DFT results

r²SCAN+rVV10 gives Cd2CaSb2 (space group P-3m1) a density ρ of 5.94 g/cm³, an energy relative to competing phases of -56 meV per atom and an atomization energy per atom of 2.67 eV atom⁻¹.

DFT-r2SCAN gives Be4CuSc (space group F-43m) a density ρ of 3.64 g/cm³, an energy relative to competing phases of 194 meV per atom, an atomization energy per atom of 3.88 eV atom⁻¹ and a total DOS at the Fermi energy of 0.63 per eV per atom.

r²SCAN+rVV10 gives ScS2CN (space group P2_1/m) a density ρ of 2.02 g/cm³, an energy relative to competing phases of 177 meV per atom and an atomization energy per atom of 5.51 eV atom⁻¹.

DFT-r2SCAN gives AgAuBr2 (space group C2) a density ρ of 6.61 g/cm³, an energy relative to competing phases of 36 meV per atom and an atomization energy per atom of 2.52 eV atom⁻¹.

DFT-r2SCAN predicts that chalcopyrite-type ZnSiP2 has a density ρ of 3.41 g/cm³, an energy relative to competing phases of -156 meV per atom and an atomization energy per atom of 3.63 eV atom⁻¹. As measured, it has a density of 3.39 g/cm³ (X-ray).

DFT-r2SCAN predicts that V2ZrO7 (space group R-3) has a density ρ of 2.61 g/cm³, an energy relative to competing phases of -35 meV per atom and an atomization energy per atom of 6.38 eV atom⁻¹. Measurements on V2ZrO7 (cubic, Pa-3) find a density of 3.0223 g/cm³ (ceramic, 300 K, XRD Rietveld refinement).

r²SCAN+rVV10 gives MgSeCl6 (space group R-3) a density ρ of 2.91 g/cm³, an energy relative to competing phases of 117 meV per atom and an atomization energy per atom of 2.59 eV atom⁻¹.

r²SCAN+rVV10 predicts that Th2NaN3 (space group Immm) has a density ρ of 8.65 g/cm³, an energy relative to competing phases of -52 meV per atom and an atomization energy per atom of 6.28 eV atom⁻¹.

r²SCAN+rVV10 predicts that TlF (space group Cmcm) has a density ρ of 7.39 g/cm³, an energy relative to competing phases of 59 meV per atom and an atomization energy per atom of 3.45 eV atom⁻¹. In the lab, TlF (Pbcm) shows a density of 8.23 g/cm³ (277 K) and a cohesive energy of 582 kJ/mol, or 3.02 eV per atom (heats of formation).

DFT-r2SCAN predicts that MgAuGa (space group P-62m) has a density ρ of 9.11 g/cm³, an energy relative to competing phases of -34 meV per atom, an atomization energy per atom of 3.10 eV atom⁻¹ and a total DOS at the Fermi energy of 0.27 per eV per atom.

DFT-r2SCAN predicts that Hf3La2O9 (space group Pmc2_1) has a density ρ of 7.93 g/cm³, an energy relative to competing phases of 55 meV per atom and an atomization energy per atom of 7.53 eV atom⁻¹.

r²SCAN+rVV10 gives HgBaO2 (space group R-3m) a density ρ of 6.57 g/cm³, an energy relative to competing phases of -83 meV per atom and an atomization energy per atom of 3.96 eV atom⁻¹.

DFT-r2SCAN gives TiVRe2 (space group Fm-3m) a density ρ of 13.66 g/cm³, an energy relative to competing phases of 11 meV per atom, an atomization energy per atom of 6.56 eV atom⁻¹ and a total DOS at the Fermi energy of 0.50 per eV per atom.

DFT-r2SCAN gives PtRh6Li4Ge6 (space group Im-3m) a density ρ of 8.26 g/cm³, an energy relative to competing phases of 128 meV per atom, an atomization energy per atom of 4.49 eV atom⁻¹ and a total DOS at the Fermi energy of 0.51 per eV per atom.

DFT-r2SCAN predicts that NiSi3P4 (space group I-42m) has a density ρ of 3.20 g/cm³, an energy relative to competing phases of -14 meV per atom and an atomization energy per atom of 4.32 eV atom⁻¹.

r²SCAN+rVV10 gives V2O5 (space group P4/nmm) a density ρ of 3.44 g/cm³, an energy relative to competing phases of -56 meV per atom and an atomization energy per atom of 5.95 eV atom⁻¹. As measured, V2O5 (Pmmn) has a cohesive energy of 5.68 eV per atom (atomization enthalpy at 298 K, from measured heats, thermochemical cycle). As measured, V2O5 (shcherbinaite, Pmmn) has a density of 3.36 g/cm³ (synthetic).

vdW-DF3-opt2 predicts that SnS (space group Ama2) has a density ρ of 5.20 g/cm³ and an energy relative to competing phases of 13 meV per atom. In experiments on SnS (herzenbergite, Pnma), the density is 5.22 g/cm³.

DFT-r2SCAN gives Mg2YSbO6 (space group R3) a density ρ of 5.05 g/cm³, an energy relative to competing phases of 38 meV per atom and an atomization energy per atom of 5.45 eV atom⁻¹.

r²SCAN+rVV10 predicts that Cs2AgIrF6 (space group Fm-3m) has a density ρ of 6.57 g/cm³, an energy relative to competing phases of 36 meV per atom and an atomization energy per atom of 3.96 eV atom⁻¹.

r²SCAN+rVV10 predicts that BaSe2 (space group C2/c) has a density ρ of 4.96 g/cm³, an energy relative to competing phases of 11 meV per atom and an atomization energy per atom of 4.18 eV atom⁻¹. Measurements on BaSe2 (C2/c) find a density of 4.94 g/cm³ (ThC2 type, X-ray diffraction).

r²SCAN+rVV10 gives Li4Ba3Sb4 (space group Immm) a density ρ of 4.90 g/cm³, an energy relative to competing phases of -13 meV per atom, an atomization energy per atom of 3.29 eV atom⁻¹ and a total DOS at the Fermi energy of 0.06 per eV per atom.

DFT-PBEsol gives AcOBr (space group P4/nmm) a density ρ of 7.94 g/cm³. When it is measured, the density is 7.89 g/cm³ (PbFCl type, X-ray density from lattice constants, X-ray diffraction).

DFT-r2SCAN gives Mg2Ir5SiB2 (space group P4/mbm) a density ρ of 13.95 g/cm³, an energy relative to competing phases of -87 meV per atom, an atomization energy per atom of 6.26 eV atom⁻¹ and a total DOS at the Fermi energy of 0.12 per eV per atom.

DFT-r2SCAN gives CuNi3N (space group Pm-3m) a density ρ of 8.30 g/cm³, an energy relative to competing phases of -16 meV per atom, an atomization energy per atom of 4.55 eV atom⁻¹ and a total DOS at the Fermi energy of 0.65 per eV per atom.